First-principles data

LDA predicts that a (101)-oriented surface of Zr-Cr-Al compound ZrCr₂Al₄ in #139 (7.9 Å film) has a density of states within about 0.2 eV of the Fermi level of 0.674 states/eV per atom.
HSE12s predicts that a (110)-oriented surface of Ti-Ir-Pd-Cu compound TiIrPdCu in #216 (8.5 Å film) has a density of states within about 0.2 eV of the Fermi level of 0.353 states/eV per atom.
GGA-PBEsol gives the Sr-Ag-Ga compound Sr₂Ag₂Ga in #15 a density of states within about 0.2 eV of the Fermi level of 0.611 states/eV per atom, a shear modulus (Hill average) of 16.34 GPa, a Young's modulus (Hill average) of 43.43 GPa, a Poisson's ratio (Hill average) of 0.329, a longitudinal speed of sound in a polycrystal of 3.275 km/s and a transverse speed of sound in a polycrystal of 1.655 km/s.
r²SCAN+SOC predicts that a (100)-oriented surface of Sr-Mg-In-Sn compound SrMg₂InSn in #107 (7.0 Å film) has a density of states within about 0.2 eV of the Fermi level of 0.453 states/eV per atom.